Calculated properties

We ran PBE0-D3(BJ)//ωB97X-D3(BJ) on the gas-phase dissociative ionization e⁻ + TiMeCl → TiMe⁺ + Cl + 2 e⁻ (remark: not checked against measurements) and found that its thermochemical threshold energy at 0 K is 11.31 eV.

We ran PBE0-D3(BJ)//ωB97X-D3(BJ) on dissociative electron ionisation of isolated AuCl(N₂) (products: AuCl, N₂⁺, 2 e⁻) (remark: not checked against measurements) and found that its thermochemical threshold energy at 0 K is 17.02 eV.

When the dissociation of an isolated ZnCl₂(OH₂) molecule into ZnCl(OH₂) and Cl⁻ upon capture of a free electron is calculated with CCSD(T)//ωB97X-D3(BJ) (remark: not checked against measurements), the thermochemical threshold energy at 0 K is 1.12 eV.

We ran B2GP-PLYP-D3(BJ)//ωB97X-D3(BJ) on the gas-phase dissociative ionization e⁻ + MoCp2Me → MoCp2⁺ + CH3 + 2 e⁻ (remark: not checked against measurements) and found that its thermochemical threshold energy at 0 K is 7.81 eV.

When the gas-phase dissociative electron attachment e⁻ + SnH(OMe)3 → SnH(OMe)2 + OCH3⁻ is calculated with ωB97M-V//ωB97X-D3(BJ) (remark: not checked against measurements), the thermochemical threshold energy at 0 K is 1.76 eV.

When the gas-phase electron-impact dissociative ionization TaOCl₂ + e⁻ → O⁺ + TaCl₂ + 2e⁻ is calculated with CCSD(T)//ωB97X-D3(BJ) (remark: not checked against measurements; a large triples correction; a ground state's spin is unsure), the thermochemical threshold energy at 0 K is 21.64 eV.

When dissociative electron attachment to gas-phase RhF₄ yielding RhF₃⁻ + F is calculated with r2SCAN-D4//ωB97X-D3(BJ) (remark: not checked against measurements; a ground state's spin is unsure), the thermochemical threshold energy at 0 K is 0.20 eV.

We ran r2SCAN-D4//ωB97X-D3(BJ) on the gas-phase dissociative electron attachment e⁻ + MgCl(NMe2) → Mg(NMe2)⁻ + Cl (remark: not checked against measurements) and found that its thermochemical threshold energy at 0 K is 3.67 eV.